DFT results

r2SCAN gives BeAg2GeSe4 (I-4) a lattice constant a of 5.938 Å and a cell parameter along the c axis of 10.44 Å.

r2SCAN+rVV10 gives W$_{3}$MoS$_{6}$Se$_{2}$ (No. 187) a lattice constant a of 3.202 Å and a cell parameter along the c axis of 25.28 Å.

PBEsol predicts that Rh$_{3}$CoGa$_{4}$ (No. 123) has a lattice constant a of 2.970 Å and a cell parameter along the c axis of 11.75 Å.

r2SCAN predicts that a zirconium-on-hafnium substitution in Ba$_{3}$ScHf$_{2}$O$_{9}$ (No. 164) (on 1 of 4 sublattice sites) has a lattice constant a of 5.918 Å, a cell parameter along the c axis of 7.255 Å, a mean distance between the dopant and its 6 nearest neighbours of 2.096 Å and a relative change in volume per atom of 0.345 %.

r2SCAN predicts that a lead-on-silicon substitution in Sr$_{2}$RhCoSi$_{2}$ (No. 115) (25% Pb doping) has a lattice constant a of 4.098 Å, a cell parameter along the c axis of 8.940 Å, a mean distance between the dopant and its 4 nearest neighbours of 2.641 Å and a relative change in volume per atom of 4.265 %.

r2SCAN predicts that Ba$_{4}$CaAg (No. 123) has a lattice constant a of 4.182 Å, a cell parameter along the c axis of 17.44 Å, a volumetric mass density of 3.795 g/cm3, an average nearest-neighbor distance of 3.856 Å and a smallest interatomic separation of 3.529 Å.

r2SCAN predicts that a silver-on-palladium substitution (site 2 of 2) in BaPd$_{3}$Ge (No. 74) (on 1 of 18 sublattice sites) has a lattice constant a of 5.797 Å, a b-axis lattice constant of 9.449 Å, a cell parameter along the c axis of 8.027 Å, a mean distance between the dopant and its 6 nearest neighbours of 2.758 Å and a relative change in volume per atom of 0.897 %.

PBEsol predicts that Cd$_{3}$Zn$_{2}$SeTe$_{4}$ (No. 8) has a lattice constant a of 7.622 Å, a b-axis lattice constant of 4.414 Å, a cell parameter along the c axis of 18.23 Å, a volumetric mass density of 5.779 g/cm3, an average nearest-neighbor distance of 2.662 Å and an average nearest-neighbor distance around Zn (CN = 4) of 2.659 Å.

In experiments on CsCaBr3 (Pm-3m), the density is 3.72 g/cm³ (Eu2+-doped). r2SCAN predicts that cesium calcium bromide (No. 63) has a lattice constant a of 4.341 Å, a b-axis lattice constant of 14.90 Å, a cell parameter along the c axis of 11.19 Å, a volumetric mass density of 3.787 g/cm3, an average nearest-neighbor distance of 3.058 Å and a smallest interatomic separation of 2.890 Å.

r2SCAN gives GaAl4B3P8 (Cm) a lattice constant a of 12.69 Å, a b-axis lattice constant of 7.260 Å, a cell parameter along the c axis of 6.254 Å and a lattice angle β of the conventional cell of 109.1 deg.

r2SCAN+D3(BJ) gives ordered MoS$_{0.5}$Se$_{1.5}$ (No. 156) a lattice constant a of 3.268 Å and a cell parameter along the c axis of 12.83 Å.

r2SCAN predicts that a scandium-on-gallium substitution in α-gallium oxide (on 1 of 16 sublattice sites) has a lattice constant a of 5.006 Å, a cell parameter along the c axis of 13.51 Å, a mean distance between the dopant and its 6 nearest neighbours of 2.086 Å and a relative change in volume per atom of 1.351 %.